{"formula": "Pb2ScNbO6", "sg": "P4/mmm", "case": "on the lattice of Ba2ScNbO6", "xc": "DFT (PBEsol)", "average nearest-neighbor distance [Å]": 2.159, "Pb-site bond length averaged over the 12 nearest neighbours [Å]": 2.912}
{"formula": "PtCu6", "sg": "R-3m", "xc": "EAM (force field)", "elastic stiffness constant C44 [GPa]": 37.94, "VRH Poisson's ratio": 0.362, "isotropic aggregate VP [km/s]": 4.146, "S-wave velocity of the polycrystalline material [km/s]": 1.928, "elastic-constant Debye temperature TD [K]": 281.3}
{"formula": "AsAl2B3N6", "sg": "Amm2", "xc": "DFT-LDA", "remark": "doubtful: it includes the strain energy of another functional's geometry", "ΔHf [eV atom⁻¹]": -0.7}
{"formula": "MnFe3", "sg": "P4/mmm", "xc": "DFT (PBE)", "magnetic moment per atom [μ_B/atom]": 1.8}
{"formula": "CdZn2S2Se", "sg": "P3m1", "case": "(0001) plane strained biaxially by +2.4%", "xc": "mBJ", "CBM effective mass [m_e]": 0.24}
{"formula": "LiMg2Zn", "sg": "Fm-3m", "xc": "PBE+D3(BJ)", "calculated band-gap energy [eV]": 0.0}
{"formula": "K5AgS3", "sg": "P-62m", "case": "+1.5% biaxial strain in the (0001) plane", "xc": "DFT (PBE)", "average volume per atom [Å^3/atom]": 35}
{"formula": "PtNi3GeSi3", "sg": "Pm", "xc": "r2SCAN+rVV10", "ΔHf [eV atom⁻¹]": -0.5}